Simulation summary

We ran r2SCAN on Ti₄CrRbO₁₀ (Cm, monoclinic) and found that its theoretical least direct gap is 1.46 eV.

We ran r2SCAN+D3 on delta-GaSe and found that its energy of formation is -0.68 eV/atom. In the lab, GaSe (phase not stated) shows a formation enthalpy of -35 kcal/mol (298 K, combustion calorimetry).

We ran r2SCAN on cubic WCaBa₂O₆ and found that its bulk modulus is 125 GPa.

We ran PBE on LaGe₂ (P6/mmm, hexagonal) and found that its theoretical band gap is 0.00 eV. Experiment gives LaGe2 (phase not stated) a band gap of 0 eV (a metal, no gap).